## GaP, (110) film, about 12 Å thick, with As for the outermost P
DFT-PBE results
computed minimum direct band gap: 1.556 eV

## monoclinic InGa2AlP4 (Cm)
DFT-PBEsol results
ΔEf: -0.37 eV atom⁻¹

## WAsBr (P63mc), sheet, 3 layers
DFT (LDA) results
remark: doubtful
work function: 6.00 eV

## MgS, slab cut parallel to the (001) plane, thickness t ≈ 10 Å
HSE06@PBE results
E_vac − E_CBM: 2.31 eV

## Ga2AlAs3 (Imm2), (010) surface, 12.2 Å film
BLYP+D3(BJ) results
computed minimum direct band gap: 1.238 eV

## trigonal InGa3Se3S (P3m1), As(Se) center (site 1 of 3), site fraction 1/12
hybrid DFT (HSE06) results
computed largest Eg near the Fermi energy: 0.970 eV
computed E_LUMO − E_HOMO: 0.000 eV

## tetragonal Hf3CN2 (I4/mmm)
DFT-PBE results
V/N: 12.0 Å^3/atom

## chalcopyrite AgAlTe2
DFT-PBE results
remark: doubtful
average high-frequency dielectric constant: 8.854
directionally averaged long-wavelength refractive index: 2.976

## AlBAs2 (R3m), (11-20) surface, 3.7 Å film
revPBE+D3(BJ) results
E_vac − E_CBM: 3.91 eV

## trigonal CdHg2S3 (P3m1), (11-20) surface plane, 4.2 Å thick
DFT (LDA) results
remark: doubtful: it includes the strain energy of another functional's geometry
E_surf: 0.40 J m⁻²

## monoclinic GaB5Sb3As3 (Cm)
DFT-PBEsol results
remark: doubtful: it includes the strain energy of another functional's geometry
alloy formation enthalpy from the Cm parent compounds GaB5As6 and GaB5Sb6: 61.47 meV/atom

## monoclinic RuCoGeSi (P21), (1 0 0) surface plane, 9.2 Å thick
SevenNet-l3i5 (machine-learned potential) results
E_surf: 1.72 J m⁻²

## InAlS3 (Cm), sheet, 1 layer
PBEsol+D3(BJ) results
remark: doubtful
E_vac − E_CBM: 5.21 eV

## HfSnO4 (P21/m), (010) surface, 3.5 Å film
SevenNet-0+D3(BJ) (machine-learned potential) results
E_surf: 1.09 J m⁻²

## Al2AsSb (R3m), (11-20) surface, 6.2 Å film
DFT-PBEsol results
remark: doubtful: it includes the strain energy of another functional's geometry
E_surf: 0.70 J m⁻²

## trigonal CdZnSSe (P3m1), Cu(Zn) center (site 3 of 3), site fraction 1/9
DFT-PBEsol results
substitution energy E_sub: 1.52 eV

## HgZn4S5 (R3m), (11-20) surface, 5.8 Å film
DFT-PBEsol results
VBM depth below vacuum: 5.92 eV

## β-cristobalite SiO2 (I-42d)
DFT-PBEsol results
static dielectric constant ε0: 3.9
measured: SiO2 (amorphous, silica glass): static permittivity 3.8 (298 K)

## triclinic In4Ga2AsP2Sb3 (P1)
DFT-PBEsol results
average distance from As to its 4 nearest neighbors: 2.605 Å

## MgCdZn2S4 (Amm2)
DFT-PBEsol results
computed largest Eg near the Fermi energy: 1.820 eV
computed E_LUMO − E_HOMO: 1.820 eV

## WSeTe, neutral V(Se) center in a sheet, 36-atom supercell
DFT-PBEsol results
remark: doubtful
VBM depth below vacuum: 5.35 eV

## tetragonal FeCu (P4/mmm)
EAM (force field) results
V/N: 12.0 Å^3/atom

## BaSrTiZrO6 (F-43m), Bi substituting for Ti, 1 in 4
DFT-PBEsol results
remark: doubtful
substitution energy E_sub: 7.70 eV

## orthorhombic ordered CdS0.8Se0.2 (Imm2), (1 0 0) surface plane, 6.2 Å thick
DFT-PBEsol results
VBM depth below vacuum: 5.82 eV